Simulation summary

Q: What does GGA-PBE give for the (11-20) facet of Y2ClF (R3m) (thickness t = 5.5 Å)?
A: The ionization potential (IP) is 2.77 eV.